DFT results

r2SCAN+D3(BJ) predicts that BiTeF (#156) (remark: doubtful) has a CBM effective mass of 0.24 m0. HSE06+D3 gives Ca2Al2Se5 (#164) ((0001) plane strained biaxially by +1.5%, remaining dimensions unchanged) a lowest zone-centre optic mode frequency (negative when imaginary) of 35.31 cm⁻¹. mBEEF gives LiScSe2 (#166) a hole effective mass mh* harmonically averaged over directions of 0.459 m0. r2SCAN+rVV10 gives rhenium nitride tetrachloride (#79) (at p = 4 GPa) a volume of 19.6 Å3/atom. DFT (r2SCAN) gives ordered Si0.5Ge0.5 (#44) (at p = 2 GPa) a largest Si–ligand distance in the first coordination shell of 2.406 Å and a relative volume change of -2.428 %. MACE-MPA-0 (machine-learned potential) gives PbHg4Se2Te3 (#160) (remark: without LO-TO splitting) a highest phonon wavenumber at q = 0 (without LO–TO splitting) of 143 cm⁻¹. HSE12s gives Cu2SnTe3 (Imm2) (+3% biaxial strain in the (010) plane) (remark: doubtful) a theoretical bandgap energy of 0.29 eV. hybrid DFT (HSE06) predicts that Ti4Ga3 (#191) has a density of states N(E) averaged over approximately EF ± 0.2 eV of 0.289 states/eV per atom, a Hill shear modulus of 107.6 GPa, an E_VRH of 253.2 GPa, a c11 of 283.1 GPa, a c12 of 51.51 GPa and a c13 of 65.64 GPa. HSE06+BSE predicts that ordered Ga0.5Al0.5N (#129) has a refractive index at λ = 589 nm from the Bethe–Salpeter equation of 2.479. HISS gives Ti2CSi MAX phase (+1.5% (0001) biaxial strain) a strain energy per atom of 7.054 meV/atom and a direction-averaged in-plane stress σip (positive for tension) of 5.712 GPa. DFT (PBEsol) gives Co2PtNiAlSi (I212121) an enthalpy of formation of -0.23 eV/atom. DFT (r2SCAN) predicts that Ca2ZrMnO6 (Fm-3m) (remark: not the ground state) has a net magnetic moment μ of 0.30 μB/atom.